Calculated properties

With AMSET without the carriers' screening of phonons (r2SCAN's bands fitted to HSE06's, with spin-orbit coupling), we obtain for BaLaCuTe3 (Pnma, No. 62) a mobility of electrons at 900 K by AMSET of 11 cm²/(V s), a peak power factor with electrons at 900 K by AMSET of 4.5 μW/(cm K²), a Seebeck coefficient with 10¹⁹ electrons per cm³ at 900 K by AMSET of -356 μV/K, a peak figure of merit with electrons at 900 K for an assumed lattice of 0.32, a mobility of electrons at 900 K by AMSET along the second-best axis of 7 cm²/(V s) and a rate at which polar phonons scatter electrons in the pure crystal at 900 K of 318.2 per ps.

With AMSET without the carriers' screening of phonons (r2SCAN's bands fitted to HSE06's, with spin-orbit coupling), we obtain for BaLa2O4 (Fd-3m) a mobility of electrons at 900 K by AMSET of 5 cm²/(V s), a peak power factor with electrons at 900 K by AMSET of 4.4 μW/(cm K²), a Seebeck coefficient with 10¹⁹ electrons per cm³ at 900 K by AMSET of -356 μV/K, a peak figure of merit with electrons at 900 K for an assumed lattice of 0.21, a mobility of electrons at 900 K by AMSET along the second-best axis of 5 cm²/(V s) and a rate at which polar phonons scatter electrons in the pure crystal at 900 K of 648.2 per ps.

With AMSET without the carriers' screening of phonons (r2SCAN's bands fitted to HSE06's, with spin-orbit coupling), we obtain for MgZn3Se4 (I-42m, No. 121) a mobility of electrons at 900 K by AMSET of 68 cm²/(V s), a peak power factor with electrons at 900 K by AMSET of 4.6 μW/(cm K²), a Seebeck coefficient with 10¹⁹ electrons per cm³ at 900 K by AMSET of -212 μV/K, a peak figure of merit with electrons at 900 K for an assumed lattice of 0.32, a mobility of electrons at 900 K by AMSET along the second-best axis of 66 cm²/(V s) and a rate at which polar phonons scatter electrons in the pure crystal at 900 K of 138.0 per ps.

With AMSET without the carriers' screening of phonons (r2SCAN's bands fitted to HSE06's, with spin-orbit coupling), we obtain for BaSe2S (P2_1, No. 4) (temperature: 900, bands: hse06, carriers: electrons, doping: 19) a mobility of electrons at 900 K by AMSET of 4 cm²/(V s), a mobility of electrons at 900 K by AMSET along the second-best axis of 4 cm²/(V s), a share of polar phonons in the pure crystal's scattering of electrons at 900 K of 96 %, a rate at which polar phonons scatter electrons in the pure crystal at 900 K of 507.9 per ps, a mobility with 10¹⁹ electrons per cm³ at 900 K by AMSET of 4 cm²/(V s) and a conductivity with 10¹⁹ electrons per cm³ at 900 K by AMSET of 6 S/cm.

With AMSET without the carriers' screening of phonons (r2SCAN's bands fitted to HSE06's, with spin-orbit coupling), we obtain for barium metavanadate (Pbcn, No. 60) a mobility of electrons at 900 K by AMSET of 1 cm²/(V s), a peak power factor with electrons at 900 K by AMSET of 1.3 μW/(cm K²), a Seebeck coefficient with 10¹⁹ electrons per cm³ at 900 K by AMSET of -504 μV/K, a peak figure of merit with electrons at 900 K for an assumed lattice of 0.11, a mobility of electrons at 900 K by AMSET along the second-best axis of 0.0 cm²/(V s) and a rate at which polar phonons scatter electrons in the pure crystal at 900 K of 1149.5 per ps.

With AMSET without the carriers' screening of phonons (r2SCAN's bands fitted to HSE06's, with spin-orbit coupling), we obtain for orthorhombic ZnSiN2 (Pna21) a mobility of electrons at 900 K by AMSET of 26 cm²/(V s), a peak power factor with electrons at 900 K by AMSET of 3.9 μW/(cm K²), a Seebeck coefficient with 10¹⁹ electrons per cm³ at 900 K by AMSET of -277 μV/K, a peak figure of merit with electrons at 900 K for an assumed lattice of 0.28, a mobility of electrons at 900 K by AMSET along the second-best axis of 27 cm²/(V s) and a rate at which polar phonons scatter electrons in the pure crystal at 900 K of 168.2 per ps.

With AMSET without the carriers' screening of phonons (r2SCAN's bands fitted to HSE06's, with spin-orbit coupling), we obtain for BeGeAs2 (I-42d) a mobility of electrons at 900 K by AMSET of 126 cm²/(V s), a peak power factor with electrons at 900 K by AMSET of 72.7 μW/(cm K²), a Seebeck coefficient with 10¹⁹ electrons per cm³ at 900 K by AMSET of -411 μV/K, a peak figure of merit with electrons at 900 K for an assumed lattice of 1.86, a mobility of electrons at 900 K by AMSET along the second-best axis of 148 cm²/(V s) and a rate at which polar phonons scatter electrons in the pure crystal at 900 K of 27.7 per ps.

With AMSET without the carriers' screening of phonons (r2SCAN's bands fitted to HSE06's, with spin-orbit coupling), we obtain for LaIn3S6 (P2_1/m, No. 11) a mobility of electrons at 900 K by AMSET of 11 cm²/(V s), a peak power factor with electrons at 900 K by AMSET of 3.4 μW/(cm K²), a Seebeck coefficient with 10¹⁹ electrons per cm³ at 900 K by AMSET of -337 μV/K, a peak figure of merit with electrons at 900 K for an assumed lattice of 0.27, a mobility of electrons at 900 K by AMSET along the second-best axis of 13 cm²/(V s) and a rate at which polar phonons scatter electrons in the pure crystal at 900 K of 306.0 per ps.

With AMSET without the carriers' screening of phonons (r2SCAN's bands fitted to HSE06's, with spin-orbit coupling), we obtain for MgSb2O4 (P42/mbc) a mobility of electrons at 900 K by AMSET of 2 cm²/(V s), a peak power factor with electrons at 900 K by AMSET of 3.9 μW/(cm K²), a Seebeck coefficient with 10¹⁹ electrons per cm³ at 900 K by AMSET of -490 μV/K, a peak figure of merit with electrons at 900 K for an assumed lattice of 0.26, a mobility of electrons at 900 K by AMSET along the second-best axis of 1 cm²/(V s) and a rate at which polar phonons scatter electrons in the pure crystal at 900 K of 666.5 per ps.

Calculations on strontium metavanadate (Pbcn, No. 60) with AMSET without the carriers' screening of phonons (r2SCAN's bands fitted to HSE06's, with spin-orbit coupling) yield a mobility of electrons at 900 K by AMSET of 0.0 cm²/(V s), a peak power factor with electrons at 900 K by AMSET of 1.7 μW/(cm K²), a Seebeck coefficient with 10¹⁹ electrons per cm³ at 900 K by AMSET of -584 μV/K, a peak figure of merit with electrons at 900 K for an assumed lattice of 0.14, a mobility of electrons at 900 K by AMSET along the second-best axis of 0.0 cm²/(V s) and a rate at which polar phonons scatter electrons in the pure crystal at 900 K of 1199.2 per ps.

With AMSET without the carriers' screening of phonons (r2SCAN's bands fitted to HSE06's, with spin-orbit coupling), we obtain for Bi4CdSe7 (P-3m1, No. 164) a mobility of electrons at 900 K by AMSET of 38 cm²/(V s), a peak power factor with electrons at 900 K by AMSET of 3.0 μW/(cm K²), a Seebeck coefficient with 10¹⁹ electrons per cm³ at 900 K by AMSET of -187 μV/K, a peak figure of merit with electrons at 900 K for an assumed lattice of 0.21, a mobility of electrons at 900 K by AMSET along the second-best axis of 56 cm²/(V s) and a rate at which polar phonons scatter electrons in the pure crystal at 900 K of 162.9 per ps.

With AMSET without the carriers' screening of phonons (r2SCAN's bands fitted to HSE06's, with spin-orbit coupling), we obtain for Sc3GaO6 (R-3, No. 148) a mobility of electrons at 900 K by AMSET of 1 cm²/(V s), a peak power factor with electrons at 900 K by AMSET of 2.8 μW/(cm K²), a Seebeck coefficient with 10¹⁹ electrons per cm³ at 900 K by AMSET of -590 μV/K, a peak figure of merit with electrons at 900 K for an assumed lattice of 0.24, a mobility of electrons at 900 K by AMSET along the second-best axis of 1 cm²/(V s) and a rate at which polar phonons scatter electrons in the pure crystal at 900 K of 451.5 per ps.

Calculations on BeIn2O4 (Pnma) with AMSET without the carriers' screening of phonons (r2SCAN's bands fitted to HSE06's, with spin-orbit coupling) yield a mobility of electrons at 900 K by AMSET of 15 cm²/(V s), a peak power factor with electrons at 900 K by AMSET of 2.5 μW/(cm K²), a Seebeck coefficient with 10¹⁹ electrons per cm³ at 900 K by AMSET of -272 μV/K, a peak figure of merit with electrons at 900 K for an assumed lattice of 0.19, a mobility of electrons at 900 K by AMSET along the second-best axis of 14 cm²/(V s) and a rate at which polar phonons scatter electrons in the pure crystal at 900 K of 361.6 per ps.

Calculations on MgCdO2 (R-3m, No. 166) with AMSET without the carriers' screening of phonons (r2SCAN's bands fitted to HSE06's, with spin-orbit coupling) yield a mobility of electrons at 900 K by AMSET of 18 cm²/(V s), a peak power factor with electrons at 900 K by AMSET of 2.5 μW/(cm K²), a Seebeck coefficient with 10¹⁹ electrons per cm³ at 900 K by AMSET of -254 μV/K, a peak figure of merit with electrons at 900 K for an assumed lattice of 0.19, a mobility of electrons at 900 K by AMSET along the second-best axis of 18 cm²/(V s) and a rate at which polar phonons scatter electrons in the pure crystal at 900 K of 332.1 per ps.

With AMSET without the carriers' screening of phonons (r2SCAN's bands fitted to HSE06's, with spin-orbit coupling), we obtain for α-Zn2V2O7 (C2/c) a mobility of electrons at 900 K by AMSET of 1 cm²/(V s), a peak power factor with electrons at 900 K by AMSET of 1.7 μW/(cm K²), a Seebeck coefficient with 10¹⁹ electrons per cm³ at 900 K by AMSET of -554 μV/K, a peak figure of merit with electrons at 900 K for an assumed lattice of 0.15, a mobility of electrons at 900 K by AMSET along the second-best axis of 1 cm²/(V s) and a rate at which polar phonons scatter electrons in the pure crystal at 900 K of 740.2 per ps.

With AMSET, without screening, in r2SCAN with spin-orbit coupling, we obtain for ScAlO3 (P63cm) (temperature: 900, carriers: electrons, doping: 19) a mobility of electrons at 900 K by AMSET of 0.0 cm²/(V s), a Seebeck coefficient with 10¹⁹ electrons per cm³ at 900 K by AMSET of -653 μV/K and a peak power factor with electrons at 900 K by AMSET of 1.8 μW/(cm K²).

With AMSET, without screening, in r2SCAN with spin-orbit coupling, we obtain for LaCoN3 (C2/m, No. 12) (temperature: 900, carriers: electrons, doping: 19) a mobility of electrons at 900 K by AMSET of 1 cm²/(V s), a Seebeck coefficient with 10¹⁹ electrons per cm³ at 900 K by AMSET of -618 μV/K and a peak power factor with electrons at 900 K by AMSET of 7.4 μW/(cm K²).

With AMSET without the carriers' screening of phonons (r2SCAN's bands fitted to HSE06's, without spin-orbit coupling), we obtain for Ra3Mo2O9 (R-3c) (temperature: 900, bands: hse06, carriers: electrons, doping: 19) a mobility of electrons at 900 K by AMSET of 0.0 cm²/(V s), a mobility of electrons at 900 K by AMSET along the second-best axis of 0.0 cm²/(V s), a share of polar phonons in the pure crystal's scattering of electrons at 900 K of 99 %, a rate at which polar phonons scatter electrons in the pure crystal at 900 K of 1665.7 per ps, a mobility with 10¹⁹ electrons per cm³ at 900 K by AMSET of 0.0 cm²/(V s) and a conductivity with 10¹⁹ electrons per cm³ at 900 K by AMSET of 0.00 S/cm.

With AMSET, without screening, in r2SCAN with spin-orbit coupling, we obtain for SrLa2O4 (Fd-3m, No. 227) (temperature: 900, carriers: electrons, doping: 19) a mobility of electrons at 900 K by AMSET of 3 cm²/(V s), a Seebeck coefficient with 10¹⁹ electrons per cm³ at 900 K by AMSET of -420 μV/K and a peak power factor with electrons at 900 K by AMSET of 4.1 μW/(cm K²).

Calculations on SnGeO3 (R-3, No. 148) with AMSET without the carriers' screening of phonons (r2SCAN's bands fitted to HSE06's, with spin-orbit coupling) yield a mobility of electrons at 900 K by AMSET of 3 cm²/(V s), a peak power factor with electrons at 900 K by AMSET of 8.1 μW/(cm K²), a Seebeck coefficient with 10¹⁹ electrons per cm³ at 900 K by AMSET of -520 μV/K, a peak figure of merit with electrons at 900 K for an assumed lattice of 0.54, a mobility of electrons at 900 K by AMSET along the second-best axis of 4 cm²/(V s) and a rate at which polar phonons scatter electrons in the pure crystal at 900 K of 473.4 per ps.

Calculations on CdAlSbS (R3m) with AMSET without the carriers' screening of phonons (r2SCAN's bands fitted to HSE06's, with spin-orbit coupling) yield a mobility of electrons at 900 K by AMSET of 75 cm²/(V s), a peak power factor with electrons at 900 K by AMSET of 7.3 μW/(cm K²), a Seebeck coefficient with 10¹⁹ electrons per cm³ at 900 K by AMSET of -239 μV/K, a peak figure of merit with electrons at 900 K for an assumed lattice of 0.46, a mobility of electrons at 900 K by AMSET along the second-best axis of 66 cm²/(V s) and a rate at which polar phonons scatter electrons in the pure crystal at 900 K of 103.4 per ps.

With AMSET without the carriers' screening of phonons (r2SCAN's bands fitted to HSE06's, with spin-orbit coupling), we obtain for Sr5Bi2O2 (P4/mmm, No. 123) a mobility of electrons at 900 K by AMSET of 21 cm²/(V s), a peak power factor with electrons at 900 K by AMSET of 3.9 μW/(cm K²), a Seebeck coefficient with 10¹⁹ electrons per cm³ at 900 K by AMSET of -288 μV/K, a peak figure of merit with electrons at 900 K for an assumed lattice of 0.29, a mobility of electrons at 900 K by AMSET along the second-best axis of 7 cm²/(V s) and a rate at which polar phonons scatter electrons in the pure crystal at 900 K of 323.4 per ps.

With AMSET without the carriers' screening of phonons (r2SCAN's bands fitted to HSE06's, with spin-orbit coupling), we obtain for La(CN2)Br (P2_1/m, No. 11) a mobility of electrons at 900 K by AMSET of 1 cm²/(V s), a peak power factor with electrons at 900 K by AMSET of 3.7 μW/(cm K²), a Seebeck coefficient with 10¹⁹ electrons per cm³ at 900 K by AMSET of -512 μV/K, a peak figure of merit with electrons at 900 K for an assumed lattice of 0.29, a mobility of electrons at 900 K by AMSET along the second-best axis of 1 cm²/(V s) and a rate at which polar phonons scatter electrons in the pure crystal at 900 K of 889.5 per ps.

Calculations on RbZn4P3 (P4/mmm, No. 123) with AMSET without the carriers' screening of phonons (r2SCAN's bands fitted to HSE06's, with spin-orbit coupling) yield a mobility of electrons at 900 K by AMSET of 22 cm²/(V s), a peak power factor with electrons at 900 K by AMSET of 5.6 μW/(cm K²), a Seebeck coefficient with 10¹⁹ electrons per cm³ at 900 K by AMSET of -320 μV/K, a peak figure of merit with electrons at 900 K for an assumed lattice of 0.41, a mobility of electrons at 900 K by AMSET along the second-best axis of 33 cm²/(V s) and a rate at which polar phonons scatter electrons in the pure crystal at 900 K of 249.3 per ps.

Calculations on Mg4CdTe5 (P3m1, No. 156) with AMSET without the carriers' screening of phonons (r2SCAN's bands fitted to HSE06's, with spin-orbit coupling) yield a mobility of electrons at 900 K by AMSET of 35 cm²/(V s), a Seebeck coefficient with 10¹⁹ electrons per cm³ at 900 K by AMSET of -210 μV/K, a mobility of electrons at 900 K by AMSET along the second-best axis of 52 cm²/(V s), a rate at which polar phonons scatter electrons in the pure crystal at 900 K of 165.9 per ps, a share of polar phonons in the pure crystal's scattering of electrons at 900 K of 92 % and a conductivity with 10¹⁹ electrons per cm³ at 900 K by AMSET of 47 S/cm.

Calculations on MgHg2Se3 (Imm2) with AMSET without the carriers' screening of phonons (r2SCAN's bands fitted to HSE06's, with spin-orbit coupling) yield a mobility of electrons at 900 K by AMSET of 88 cm²/(V s), a peak power factor with electrons at 900 K by AMSET of 3.5 μW/(cm K²), a Seebeck coefficient with 10¹⁹ electrons per cm³ at 900 K by AMSET of -168 μV/K, a peak figure of merit with electrons at 900 K for an assumed lattice of 0.26, a mobility of electrons at 900 K by AMSET along the second-best axis of 84 cm²/(V s) and a rate at which polar phonons scatter electrons in the pure crystal at 900 K of 156.2 per ps.

With AMSET without the carriers' screening of phonons (r2SCAN's bands fitted to HSE06's, with spin-orbit coupling), we obtain for SrBi2Te4 (R-3m) a mobility of electrons at 900 K by AMSET of 42 cm²/(V s), a peak power factor with electrons at 900 K by AMSET of 10.2 μW/(cm K²), a Seebeck coefficient with 10¹⁹ electrons per cm³ at 900 K by AMSET of -129 μV/K, a peak figure of merit with electrons at 900 K for an assumed lattice of 0.34, a mobility of electrons at 900 K by AMSET along the second-best axis of 61 cm²/(V s) and a rate at which polar phonons scatter electrons in the pure crystal at 900 K of 167.6 per ps.

Calculations on Cd4Te2SeS (I-42m, No. 121) with AMSET without the carriers' screening of phonons (r2SCAN's bands fitted to HSE06's, with spin-orbit coupling) yield a mobility of electrons at 900 K by AMSET of 97 cm²/(V s), a peak power factor with electrons at 900 K by AMSET of 4.7 μW/(cm K²), a Seebeck coefficient with 10¹⁹ electrons per cm³ at 900 K by AMSET of -188 μV/K, a peak figure of merit with electrons at 900 K for an assumed lattice of 0.33, a mobility of electrons at 900 K by AMSET along the second-best axis of 93 cm²/(V s) and a rate at which polar phonons scatter electrons in the pure crystal at 900 K of 114.1 per ps.

With AMSET without the carriers' screening of phonons (r2SCAN's bands fitted to HSE06's, with spin-orbit coupling), we obtain for KLaTe2 (R-3m, No. 166) a mobility of electrons at 900 K by AMSET of 6 cm²/(V s), a peak power factor with electrons at 900 K by AMSET of 8.7 μW/(cm K²), a Seebeck coefficient with 10¹⁹ electrons per cm³ at 900 K by AMSET of -473 μV/K, a peak figure of merit with electrons at 900 K for an assumed lattice of 0.58, a mobility of electrons at 900 K by AMSET along the second-best axis of 7 cm²/(V s) and a rate at which polar phonons scatter electrons in the pure crystal at 900 K of 500.2 per ps.

With AMSET without the carriers' screening of phonons (r2SCAN's bands fitted to HSE06's, with spin-orbit coupling), we obtain for Cu2Cd3(PO4)4 (P1, No. 1) a mobility of electrons at 900 K by AMSET of 0.0 cm²/(V s), a peak power factor with electrons at 900 K by AMSET of 0.2 μW/(cm K²), a Seebeck coefficient with 10¹⁹ electrons per cm³ at 900 K by AMSET of -573 μV/K, a peak figure of merit with electrons at 900 K for an assumed lattice of 0.02, a mobility of electrons at 900 K by AMSET along the second-best axis of 0.0 cm²/(V s) and a rate at which polar phonons scatter electrons in the pure crystal at 900 K of 1643.3 per ps.

With AMSET without the carriers' screening of phonons (r2SCAN's bands fitted to HSE06's, with spin-orbit coupling), we obtain for chalcopyrite magnesium silicon phosphide (I-42d, No. 122) a mobility of electrons at 900 K by AMSET of 56 cm²/(V s), a peak power factor with electrons at 900 K by AMSET of 20.8 μW/(cm K²), a Seebeck coefficient with 10¹⁹ electrons per cm³ at 900 K by AMSET of -315 μV/K, a peak figure of merit with electrons at 900 K for an assumed lattice of 0.68, a mobility of electrons at 900 K by AMSET along the second-best axis of 56 cm²/(V s) and a rate at which polar phonons scatter electrons in the pure crystal at 900 K of 76.1 per ps.